bilayer of GaSe-type GaInS2 (S-Ga-In-S from the bottom) on SnS2 in AbC BccB stacking, sites labeled bottom to top, uppercase for anions and lowercase for cations, strained to the same lattice parameter by r2SCAN+rVV10 (remark: not checked against measurements) -> energy relative to AbC AbbA stacking -1.66 meV per unit cell, interlayer spacing d (between the facing atomic planes) 3.107 Å, electrostatic potential jump from the vacuum below to the vacuum above -393.9 mV, wavenumber of the rigid-layer shear mode 17.1 1/cm, rigid-layer breathing mode frequency 31.0 1/cm, electron transfer from the bottom layer to the top layer -1.68 ×10¹² cm⁻²
bilayer of GaSe-type Ga2SeTe (Se-Ga-Ga-Te from the bottom) on SnSe2 in AbC BccB stacking, sites labeled bottom to top, uppercase for anions and lowercase for cations, strained to the same lattice parameter by r2SCAN+rVV10 (remark: not checked against measurements) -> energy relative to AbC AbbA stacking 4.20 meV per unit cell, interlayer spacing d (between the facing atomic planes) 3.210 Å, electrostatic potential jump from the vacuum below to the vacuum above 426.1 mV, wavenumber of the rigid-layer shear mode 13.5 1/cm, rigid-layer breathing mode frequency 25.0 1/cm, electron transfer from the bottom layer to the top layer -2.69 ×10¹² cm⁻²